DFT results

Formula; Symmetry; Method; Result
monoclinic Mo2V7W2; C2/m, no. 12; r2SCAN meta-GGA; "first-neighbor distance r(V–Mo) 2.57 Å; first-neighbor distance r(V–W) 2.61 Å; nearest-neighbour V–V distance 2.63 Å"
Ba3Pt3Zn2; Cmcm; r2SCAN meta-GGA; "absorptive part of the interband relative permittivity at 0.5 eV 35; absorptive part of the interband relative permittivity at 0.75 eV 35; absorptive part of the interband relative permittivity at 1 eV 28; absorptive part of the interband relative permittivity at 1.25 eV 18; absorptive part of the interband relative permittivity at 1.5 eV 15; absorptive part of the interband relative permittivity at 2 eV 12"